{"compound": "α-quartz SiO2(10-10) with 7.6 vicinal silanols per nm²", "system": "etch step (*O)3Si(OH) + HF(g) + HF(g) → (*O)3SiF + HF(g) + H2O(g) (HF replacing OH, with a second HF as the proton's relay), 1.31 nm² cell", "method": "HSE06-D3(BJ)//r²SCAN+rVV10 with a CCSD(T) cluster correction", "remark": "r2SCAN+rVV10 missed its lab check on barriers", "transition-state energy (relative to the separated reactants) [eV]": 0.17}
{"compound": "amorphous Si3N4 slab bearing 4.3 NH2 and 4.3 NH per square nanometer of surface", "system": "etch step (*N)3Si(NH2) + HCl(g) → (*N)3SiCl + NH3(g) (HCl replacing NH2), initial d(Si-N) = 1.73, 1.73, 1.79, 1.79 Å at the reacting Si, 1.73 Å bond broken, cell area 1.16 nm²", "method": "r²SCAN+rVV10", "remark": "this method missed its lab check on barriers; a higher saddle may lie on the way; its edge-sharing tetrahedra may be unusually reactive; one patch of a glass that a learned potential made; one site of one small amorphous model; the saddle covers only a later part of the step; the surface is metastable, as it has a lower form", "transition-state energy (relative to the separated reactants) [eV]": -0.14}